{"compound": "Sc3Ga2Al2N7", "space_group": "R3m", "method": "r2SCANh+SOC", "calculated energy gap [eV]": 1.75}
{"compound": "Sc2In2P3F3", "space_group": "C2", "method": "GW (G0W0@PBE)", "calculated energy gap [eV]": 1.20}
{"compound": "NaAu3ZrTe4", "space_group": "P-42m", "system": "-1.2% biaxial strain in the (100) plane", "method": "DFT-HSE06", "calculated energy gap [eV]": 1.35}
{"compound": "BaSnCl4", "space_group": "P4/mmm", "method": "DFT-r2SCAN", "calculated energy gap [eV]": 2.92}